Simulation summary

Mn4FeRu3Ni4Al4 (P-43m) / AM05 (remark: doubtful: it includes the strain energy of another functional's geometry) / formation energy per atom -0.3 eV per atom
Ag2PdSe2 (Cmc21) / rev-vdW-DF2 (remark: doubtful: it includes the strain energy of another functional's geometry) / formation energy per atom -0.1 eV per atom
VW2 (P2_1/m) / PBEsol / formation energy per atom -0.1 eV per atom
Ta3Mn8Hg (P3m1) / MACE-MPA-0 (machine-learned potential) / formation energy per atom -0.1 eV per atom